Crystal & Symmetry & System & Functional & Remark & Result \\
\hline
AuPtCa2 & P4/mmm, No. 123 & - & r2SCAN+SOC & doubtful & density of states within about 0.2 eV of the Fermi energy 0.430 states/eV per atom \\
In2CdGeAs4 & I-42m, No. 121 & - & DFT-HSE06 & - & calculated energy band gap 0.4 eV \\
AlCuTi & Amm2, No. 38 & Ag replacing Cu (site 2 of 3), site fraction 1/12 & PET-OMat-S (machine-learned potential) & - & substitutional energy 0.6 eV \\
K2CdSnS4 & I-42m & (001) surface, 13.4 Å film & DFT-PBEsol & - & valence band maximum below the vacuum level 5.9 eV \\
AuMg2 & Pnma, No. 62 & neutral Mg vacancy defect (site 1 of 2), 24 atoms/cell & v2-sregTM & - & density of states within about 0.4 eV of the Fermi energy 0.340 states/eV per atom \\
Pd5AuAl6 & P2/m & neutral Al vacancy (next to 6 Al, 2 Au and 6 Pd), 24-atom cell & DFT-r2SCAN & - & density of states within about 0.4 eV of the Fermi energy 0.309 states/eV per atom \\
LaY3O6 & R3 & Hf substituting for La, 1 in 4 & DFT-r2SCAN & - & substitutional energy 2.1 eV \\
hexagonal GaP & - & Ta replacing Ga, site fraction 1/18 & MACE-MPA-0 (machine-learned potential) & - & substitutional energy 1.4 eV \\
Nb2La2O5S2 & I4/mmm, No. 139 & neutral S vacancy defect, 33-atom supercell, elemental reference states & PET-MAD-S 1.6 (machine-learned potential) & - & E_f 4.8 eV \\
Sn4CdSe5 & I4/m, No. 87 & (100) surface plane, 18.6 Å thick film & WC & doubtful: the cells may differ in a second way, such as a distortion that only some of them made, so their differences needn't come from the stated change & calculated direct band gap 0.792 eV \\
SnCuAgTe3 & P21/m, No. 11 & neutral Te-on-Ag antisite, 24-atom supercell, elemental reference states & PET-OMat-S (machine-learned potential) & - & E_f 0.4 eV \\
Cu12PtNi3 & Im-3m, No. 229 & - & EAM (force field) & - & bulk elastic modulus 134 GPa \\
Al2Au2Y & I4/mmm, No. 139 & neutral Y vacancy defect, 25 atoms/cell & DFT-r2SCAN & - & mean outward displacement of first-shell atoms from the defect site 0.001 Å; maximum host-atom displacement 0.071 Å \\
LiTl2GaF6 & P-3m1 & neutral Li interstitial, 30-atom cell, from the pure elements & DFT-r2SCAN & - & E_f 0.4 eV \\
Al3Cu2Ir & P4/mmm, No. 123 & - & DFT-r2SCAN & - & cell parameter a 3.001 Å; c-axis lattice parameter 8.726 Å \\
In3AlO4 & Amm2, No. 38 & - & DFT-PBEsol & doubtful & direction-averaged optical dielectric constant 5.357; mean long-wavelength refractive index 2.314 \\